The reaction O-H* + O-GaEt2* → (O)2GaEt* + C2H6 (later ligand exchange; following O-H* + GaEt3 → O-GaEt2* + C2H6; the grafted Ga is bonded to one O and one OH of the surface) on amorphous SiO2 surface bearing 4.1 OH groups per nm² (surface supercell of 1.45 nm²) was studied in r2SCAN+rVV10 (remark: one patch of a glass that a learned potential made), where its d(H–C) at the TS (bond formed) equals 1.47 Å, its transition-state interatomic distance of the O–H bond broken in the reaction equals 1.20 Å, its transition-state interatomic distance of the Ga–C bond broken in the reaction equals 2.13 Å and its lower bound on ν‡ (imaginary mode, absolute value) equals 1204 cm^-1.